rhombohedral Bi8Te3 in R-3m, rhombohedral, uniaxially strained by -1% along [0001] by GFN1-xTB (tight binding) → volume 32.3 Å³ per atom
monoclinic Ag2CdSe2SiTe2 in C2, monoclinic by MACE-MPA-0 (machine-learned potential) → volume 29.5 Å³ per atom
rhombohedral Co7Nb3PtTi in R3m, rhombohedral by PET-OMat-S (machine-learned potential) → volume 13.1 Å³ per atom
tetragonal O4SnZn2 in I-42d, tetragonal, P = 2.5 GPa by SevenNet-l3i5 (machine-learned potential) → volume 12.8 Å³ per atom
triclinic C3H5NO2 in P-1, triclinic by r²SCAN+D3(BJ) → volume 8.2 Å³ per atom
cubic O8TiZr3 in P-43m, cubic, under biaxial strain of +2.4% in the (001) plane by HSE06 → volume 11.2 Å³ per atom
Zr4Se2TeS5 in Cm by rVV10 → volume 25.3 Å³ per atom
Sc2C in P-3m1, -0.75% biaxial strain in the (0001) plane by OFR2 → volume 17.5 Å³ per atom